Calculated properties

Task: estimate the HSE06 hybrid DFT result for a CoAuS2(01-15) slab (R-3m) (terminated by half a plane of Au over S, from the bulk band edges).
Answer: CBM depth below vacuum 4.42 eV

Q: What does r2SCAN+rVV10 give for AgBiO2 (P21/m)?
A: The 1L electron affinity is 2.64 eV, the layer height h from lowest to highest nucleus is 3.58 Å, the interlayer distance in the bulk crystal is 6.02 Å and the minimum interatomic separation between neighbouring layers is 2.75 Å.

Task: estimate the HSE06 hybrid DFT result for interstitial H (H_i) diffusion in α-quartz silicon dioxide (1- charge state) (remark: this method missed its lab check).
Answer: migration energy along the [0 0 1] direction 0.26 eV

Task: estimate the HSE06 hybrid DFT result for Zn_Al-Ti_Al in aluminum nitride.
Answer: (0/+) defect level above the top of the valence band 0.40 eV, (0/+) defect level below the bottom of the conduction band 5.20 eV, (-/0) defect level above the top of the valence band 4.11 eV and (-/0) defect level below the bottom of the conduction band 1.49 eV

Q: What does r2SCAN with HSE06 band edges give for the Li_Ca defect in tricalcium aluminate (I4/mmm) (4e site, x = 0, y = 0, z = 0.18, in the growth limit that most favours the defect) (remark: further charges may be stable)?
A: The defect formation energy E^f for a mid-gap Fermi level is 0.23 eV.

Q: What does r2SCAN meta-GGA give for a neutral Ru vacancy in B2 RuAl (Pm-3m) (Ru-rich)?
A: The formation energy E_f is 1.76 eV.

Task: estimate the r2SCAN+rVV10 result for a Ge2SbTe4(100) slab (C2/m) (terminated by half a plane of Sb over 2 Te).
Answer: half the trace of the surface stress tensor (tensile positive) 0.3 N/m

Task: estimate the HSE06 hybrid DFT result for the As_Se defect in Tb3ONSe2 (C2/m) (Wyckoff site 4i, x = 0.37, y = 0, z = 0.53) (remark: 4f levels left out).
Answer: (+/2+) defect level above the top of the valence band 0.04 eV, (+/2+) defect level below the bottom of the conduction band 2.90 eV, (0/+) defect level above the top of the valence band 1.13 eV, (0/+) defect level below the bottom of the conduction band 1.80 eV, (-/0) defect level above the top of the valence band 1.21 eV and (-/0) defect level below the bottom of the conduction band 1.73 eV